- rhombohedral AlF3, gallium-for-aluminum substitution, 1 in every 8 substituted: MACE-MPA-0 (machine-learned potential) substitution energy 3.8 eV
- Al3Cu (space group P4/mmm, #123), cadmium-for-aluminum substitution (next to 12 Al), 1 in every 24 substituted: DFT-r2SCAN substitution energy 0.8 eV
- antifluorite Li2Se (space group Fm-3m), I substituting for Se, 1 in 16: DFT-r2SCAN substitution energy 2.6 eV
- ordered WSe0.5Te1.5 (space group P3m1, #156), bismuth-for-tellurium substitution (site 3 of 3), 1 in every 12 substituted: DFT-PBE (remark: doubtful: it includes the strain energy of another functional's geometry) substitution energy 1.5 eV